Simulation summary

r²SCAN+rVV10 run on Ru(0001), with a quarter layer of O in hcp hollows (2×2), band of the symmetric Ru-C stretch of CH bonded to two C and Ru (one mode per cell) at the reacting site after the step RuCp2 → C10H9Ru* + H* (RuCp2 dissociates at a C-H bond of a ring), 1.0 nm² cell (remark: the product may have lower forms) finished: average length of the stretching bonds = 2.187 Å, bond-parallel Cartesian force constant k∥ between the two bonded atoms = 6.1 eV/Å², fraction of the band's vibrational character from the assigned motion = 65 %
LDA run on AlN, layered hexagonal, buckling suppressed by constraint, Zr dopant on 6.25% and compensating V_cation on 2.08% of cation sites, clamped to the wurtzite phase's (0001) plane at 0% biaxial strain, one quasi-random Al44Zr3N48 cell (remark: not checked against measurements) finished: energy referenced to the wurtzite film = 294.6 meV per formula unit
DD-RSH-CAM run on cubic boron monoarsenide, Mn atom occupying a B lattice site (remark: this method missed its lab check) finished: most positive thermodynamically stable charge state = 1 e, lowest stable charge state = -1 e
LAK with a full core hole on r²SCAN geometries run on amorphous In-Ga oxide (In:Ga = 1:1), O atom (neighbours Ga at 1.86 Å (which has 4 O), Ga at 1.90 Å (5 O), In at 2.10 Å (6 O)), defect-free, quenched sample 7, 1 eV broadening, energy scale calibrated to ZnO's measured peak (remark: not checked against measurements; a learned potential made the glass) finished: O K-edge XANES peak height (absolute cross section, peak 1 of 2) = 1.00 Mb, O K-edge absorption cross section at the 2nd of 2 peaks = 1.07 Mb
r²SCAN run on amorphous Ga-Zn oxide (Ga:Zn = 2:1), O atom (bonded to 2 Ga and 1 Zn at 1.81 to 1.98 Å), defect-free, quenched sample 4 (remark: such values missed their lab check; a learned potential made the glass) finished: nuclear quadrupole coupling constant C_Q of ¹⁷O = 5.11 MHz, quadrupolar asymmetry parameter ηQ = 0.19
rev-vdW-DF2 run on dissociation of adsorbed Ir(cyclo[CCH2CH2CHCHCH2CH2CH]) into Ir* and cyclo[CCH2CH2CHCHCH2CH2CH]* on Ir(100) (remark: a much lower path may exist; an earlier saddle may be higher; further bonds break past the saddle) finished: iridium-carbon distance in the activated complex (bond being broken) = 2.31 Å, absolute value of the transition-state imaginary frequency, frozen slab = 714 cm⁻¹, net atomic Bader charges summed over the adsorbate in the transition state = -0.45 e, zero-point energy correction to the forward activation energy = -0.17 eV
r²SCAN-D4//ωB97X-D3(BJ) run on reactant complex of the gas-phase abstraction Ru(CH2CHCHCH2)(PhEt) + O → Ru(cyclo[C(CHCH3)CHCHCHCHCH])(CH2CHCHCH2) + OH, triplet; PhEt: ethylbenzene (remark: not checked against measurements) finished: enthalpy minus the summed enthalpies of the isolated reactants, all at 298 K = -252.4 kJ mol⁻¹
GGA-PBEsol run on α-Al2O3(0001) (hydroxylated, bridging OH: 15.3 nm⁻²), band of the antisymmetric Hf-O stretch of O bonded to two Al and Hf (mixed with the skeletal bend at Al bonded to six O; the higher in wavenumber of 2 such; one mode per cell) at the reacting site after the step O-H* + (O)2HfCl2* → (O)3HfCl* + HCl (earlier: HfCl4 binds at O-H and loses Cl as HCl, then the grafted group loses Cl as HCl to another O-H), 1.4 nm² cell (remark: such values missed their lab check in r2SCAN+rVV10; the product may have lower forms; less sure, as it couples to atoms that were held) finished: harmonic frequency = 776 cm⁻¹
LAK on r²SCAN geometries run on a-GaZnO (Ga:Zn = 1:5), O atom (bonded to 1 Ga and 2 Zn; 2.72 Å from the defect) at an O vacancy (charge 0; the missing O was bonded to 2 Ga and 1 Zn; nearest metals Ga at 1.6 Å, Ga at 1.8 Å, Zn at 2.5 Å, Zn at 3.0 Å and Zn at 3.4 Å) (remark: such values missed their lab check; a learned potential made the glass) finished: nuclear quadrupole coupling constant C_Q of ¹⁷O = 4.87 MHz
HSE06-D3(BJ)//r²SCAN+rVV10 run on α-cristobalite SiO2(101) surface with 4.9 single silanol groups/nm², reaction O-SnCl3* + H2O → O-SnCl2(OH)* + HCl (co-reactant's ligand exchange; following O-H* + SnCl4 → O-SnCl3* + HCl; the grafted Sn is bonded to one O of the surface), 1.63 nm² cell finished: calculated energy gap of the unreacted thin slab including surface states = 5.32 eV, highest occupied level of the slab relative to the vacuum level before the reaction = -8.92 eV, position of the initial slab's lowest empty electronic state relative to E_vac = -3.60 eV, calculated thin-slab Eg at the TS including surface states = 5.57 eV, calculated energy gap of the reacted thin slab including surface states once any gaseous product has left = 5.74 eV, post-reaction HOMO level of the slab relative to E_vac (any gaseous by-product removed) = -9.03 eV
r²SCAN+rVV10//rev-vdW-DF2 run on reaction H2* + Cl* → HCl* + H* on Al-terminated Al3Ta(110) precovered with 8.6 Cl per nm², 1.4 nm² cell (remark: the same calculation in rev-vdW-DF2 missed its lab check on clean surfaces' barriers; the surface itself rearranges; an adsorbed state may be short-lived; the layer has a lower arrangement that the search missed; may include a further rebuilding of the surface) finished: energy barrier measured from the isolated adsorbed reactants = 1.65 eV
HSE06 on r²SCAN geometries run on amorphous mixed oxide of indium, gallium and zinc in the atomic proportions 2:3:1, O atom (neighbours Ga at 1.79 Å (which has 4 O), In at 2.01 Å (5 O), Zn at 2.03 Å (5 O); 2.15 Å from the defect) at an O vacancy holding one H (charge +1; as H on metal; the missing O was bonded to 2 In and 2 Ga; nearest metals In at 2.1 Å, Ga at 2.2 Å, Ga at 2.4 Å, In at 2.5 Å and Zn at 2.9 Å) (remark: such values missed their lab check; a learned potential made the glass) finished: nuclear quadrupole coupling constant C_Q of ¹⁷O = -4.68 MHz, quadrupolar asymmetry parameter ηQ = 0.75
PBEsol on r²SCAN geometries run on MoSi2 (moly disilicide) [I4/mmm], vanadium atom occupying a Mo lattice site, rich limits set by the pure elements or spontaneous vacancies, ignoring other compounds (remark: not checked against measurements; may not be converged with the cell's size) finished: solution energy of V under Mo-rich conditions, relative to bulk V = 0.15 eV, solution energy of V under Si-rich conditions, relative to bulk V = -1.65 eV
PBEsol on HSE06 geometries run on baddeleyite-type hafnium dioxide, In atom occupying a Hf lattice site complexed with a N atom occupying an O lattice site, charge -1, spin 1/2, on the O site with 3 Hf at a mean 2.08 Å, about C1 symmetry, nucleus: Hf with 6 O at 2.04 to 2.25 Å and 1 N at 2.16 Å, 2.16 Å from the atom with the most spin (remark: this charge is never the stable one) finished: spin density integrated over the atom's Voronoi cell = -0.005 electrons
PBEsol on r²SCAN geometries run on NbB2 (niobium diboride) [P6/mmm], vanadium diffusing by the vacancy mechanism, on Nb's site, paired with a vacancy of Nb (remark: not checked against measurements) finished: binding energy of the solute–vacancy pair (positive values mean binding) = -0.02 eV
rev-vdW-DF2 run on reaction Ni(CO)4* → Ni(CO)3* + CO* on Si-terminated NiSi2(111) precovered with 2.6 N(CH3)2 per nm², 1.15 nm² cell (remark: this method missed its lab check on clean surfaces' barriers) finished: transition-state energy referenced to the vapour-phase reactant = 0.40 eV
HSE06 run on ZrSiO4 [I41/amd], F on O's site next to P on Si's site, charge -1, spin 1/2, about C1 symmetry, nucleus: Zr with 7 O at 2.14 to 2.33 Å and 1 F at 2.18 Å, with the most spin (remark: hardly checked against measurements for such a metal; this charge is never the stable one; much of the isotropic part may be the PAW potential's error; the isotropic part is numerically unsure by about 3 MHz; the orbital term is left out, and may be large; the isotropic part lacks core polarization) finished: ⁹¹Zr Fermi contact term A_iso = 62.7 MHz
CCSD(T)//ωB97X-D3(BJ) run on gas-phase reaction Ti(NH2)3Br + NH3 → Ti(NH2)4 + HBr (remark: the same calculation in ωB97M-V missed its lab check on transition metals' reaction enthalpies) finished: ΔH of reaction at 298 K = 103.7 kJ mol⁻¹
LAK on r²SCAN geometries run on a-GaZnO (Ga:Zn = 1:1), Ga atom (bonded to 4 O; 2.07 Å from the defect) at an O vacancy holding one H (charge +1; as H on metal; the missing O was bonded to 2 Ga and 1 Zn; nearest metals Ga at 1.5 Å, Ga at 2.1 Å, Zn at 2.3 Å, Ga at 3.3 Å and Ga at 3.4 Å) (remark: such values missed their lab check; a learned potential made the glass) finished: ⁷¹Ga quadrupolar coupling constant C_Q = 20.1 MHz
r²SCAN run on a-InGaO (In:Ga = 2:1), O atom (bonded to 4 In; 2.87 Å from the defect) at an O vacancy (charge 0; the missing O was bonded to 4 In; nearest metals In at 1.6 Å, In at 2.2 Å, In at 2.2 Å, In at 2.6 Å and In at 3.6 Å) (remark: such values missed their lab check; a learned potential made the glass) finished: nuclear quadrupole coupling constant C_Q of ¹⁷O = 2.77 MHz, quadrupolar asymmetry parameter ηQ = 0.75
RPBE//rev-vdW-DF2 run on reaction dmap* → CH3CHCH2N(CH3)CH3* + O* on Al/Cu-terminated θ-CuAl2(101), dmap: 1-dimethylamino-2-propoxide (remark: the barrier may be too low, as DFT didn't follow the whole path) finished: intrinsic activation energy of the surface step, from the adsorbed reactant = 1.17 eV
HSE06 ΔSCF on r²SCAN geometries run on amorphous mixed oxide of indium, gallium and zinc in the atomic proportions 2:1:2, Ga atom (with a share of the trapped electrons; neighbours O at 1.86, 1.90 and 1.93 Å; nearest metal Ga at 2.39 Å; 2.55 Å from the defect) at interstitial H (charge -1; as a hydroxyl; nearest metals Ga at 2.3 Å, Ga at 2.5 Å, Ga at 2.6 Å, Zn at 2.6 Å and In at 2.6 Å) (remark: not checked against measurements; a learned potential made the glass; metals trap two of the electrons, and in HSE06 such forms are almost never as stable as charge +1; includes a lasting rearrangement of the glass; without the cell's charged background, about 0.2 eV higher per unit of positive charge) finished: Ga 2p chemical shift in binding energy, referenced to the average of all Ga sites in the defect-free film = -0.19 eV
DD-PBE0 on HSE06 geometries run on C (carbon) [Fd-3m], substitutional Y, charge 0, spin 1/2, about Cs symmetry, nucleus: C with 4 C at 1.51 to 1.54 Å, 3.6 Å from the atom with the most spin, mean of 2 alike finished: carbon-13 contact hyperfine coupling = 7.67 MHz, dipolar ¹³C hyperfine coupling constant T (A∥ = a_iso + 2T) = 1.19 MHz, spin density integrated over the atom's Voronoi cell = 0.009 electrons
r²SCAN on HSE06 geometries run on monoclinic zirconium oxide [P2_1/c], F atom occupying an O lattice site complexed with a Ge atom occupying a Zr lattice site, charge 0, spin 1/2, on the O site with 3 Zr at a mean 2.09 Å, about C1 symmetry, nucleus: O with 1 Ge at 1.92 Å and 2 Zr at 2.09 to 2.11 Å, 1.92 Å from the atom with the most spin (remark: this charge is never the stable one) finished: e²qQ/h for ¹⁷O = -2.99 MHz, spin density integrated over the atom's Voronoi cell = 0.079 electrons
HSE06 ΔSCF on r²SCAN+rVV10 geometries run on TiO2(101) (anatase, clean surface), O atom (bonded to C) of intact adsorbed CO, coverage 0.86 per nm² (remark: not checked against measurements; less sure, as electrons probably drifted into a level that the hole pulls down) finished: O 1s core-level shift (CLS) from the line of O bound to C in gas-phase CO = -1.07 eV
r²SCAN+rVV10 run on amorphous Si2N2O with 1.7 NH2, 3.4 OH and 3.4 NH per nm², etch step (*NH)2(*O)SiF + HF(g) → (*NH)2SiF2 + *OH (HF breaking the Si-O back bond, with a neighbouring group of the surface as the proton's relay), at the Si that starts bonded to F at 1.59, O at 1.64, N at 1.69 and N at 1.71 Å, whose 1.64 Å bond breaks, 1.18 nm² cell (remark: one patch of a glass that a learned potential made; one site of one small amorphous model; the surface is metastable, as it has a lower form) finished: barrier ZPE correction (referenced to the adsorbed initial state) = -0.09 eV, ΔZPE (separated reactants → TS) = -0.04 eV, change in zero-point energy upon adsorption, before reaction = 0.05 eV
RPBE//r²SCAN+rVV10 run on β-Si3N4(0001) (NH2: 6.0/nm², NH: 6.0/nm²), reaction N-AlMe(NH2)* + NH3 → N-Al(NH2)2* + CH4 (co-reactant's ligand exchange; following N-H* + AlMe3 → N-AlMe2* + CH4 and then N-AlMe2* + NH3 → N-AlMe(NH2)* + CH4; the grafted Al is bonded to one N and two NH2 of the surface), 1.50 nm² cell (remark: not checked against measurements) finished: energy change on reactant adsorption (adsorbed minus separated) = -0.13 eV, reaction energy with reactants and products at infinite separation = -0.87 eV, energy of reaction with all products still adsorbed, relative to the isolated reactants = -0.78 eV, volatile by-product desorption energy = -0.09 eV
transition-state theory with Eckart tunneling on PW6B95-D3(BJ)//ωB97X-D3(BJ) run on the gas-phase abstraction Ru(MeCp)2 + NH2 → Ru(cyclo[C(CH2)CHCHCHCH])(MeCp) + NH3 (remark: not checked against measurements) finished: log10 k at 100 °C (high-pressure limit, k in cm³ molecule⁻¹ s⁻¹) = -15.4, log10 k at 200 °C (high-pressure limit, k in cm³ molecule⁻¹ s⁻¹) = -15.0, log10 k at 300 °C (high-pressure limit, k in cm³ molecule⁻¹ s⁻¹) = -14.7, log10 k at 400 °C (high-pressure limit, k in cm³ molecule⁻¹ s⁻¹) = -14.4
LDA on r²SCAN+rVV10 geometries run on unsupported (001) nanosheet comprising 6 cationic layers of m-ZrO2 (P21/c), 2×1 cell, bare, doped with 1 Sr for Zr and 1 O vacancy per 54 Å² cell, dopants in the second cation layer (remark: the same calculation in r2SCAN+rVV10 missed its lab check; the doped film is only metastable with the dopants in the middle) finished: E_seg relative to the middle of the film (negative means favorable) = -0.487 eV per Sr
ωB97M-V/SMD//B3LYP-D4 run on aqueous-phase hydrolysis of the Ge-Si linkage by water in the Ge(SiH3)(OH)2-SiH3 cluster representing SiGe, 1 further explicit water, in pure water, direct path with no adduct (remark: this method missed its lab check; ωB97M-V's barriers for Ge and SiGe are far above those from measured etch rates) finished: ΔG‡ at 25 °C (maximum rise in G from the reactants or any prior minimum) = 166.2 kJ mol⁻¹, log10 of the Eyring rate constant per bond (s⁻¹) in pure water at 25 °C = -16.3
r²SCAN+rVV10 run on hydrogenated amorphous silicon, with 10% H (modelled as H12Si108), reaction Si-H + HBr → Si-Br + H2 of one molecule with one Si-H bond, at one 1.5 Å bond picked as typical, with the attacked Si bonded to H at 1.50, Si at 2.33, Si at 2.35 and Si at 2.48 Å, and the leaving H to 1 Si (remark: this method missed its lab check on reaction energies; a learned potential made the glass; some cells of the glass have a lower form) finished: ΔG of reaction with the byproduct outgassed at 25 °C, 1 bar per gas = -0.26 eV, ΔG of reaction with the byproduct outgassed at 400 °C, 1 bar per gas = -0.15 eV, ΔG of reaction with the byproduct outgassed at 900 °C, 1 bar per gas = -0.04 eV
RPBE run on Pd_2 cluster on TiN(111) with F at 100% of the next-layer N sites, lowest form found, unreacted with the surface (remark: the same calculation in r2SCAN+rVV10 missed its lab check; rests on an intact structure that is metastable against reacting with the surface; an idealized termination) finished: average binding energy per atom of the supported cluster, free-atom reference (positive = bound) = 0.54 eV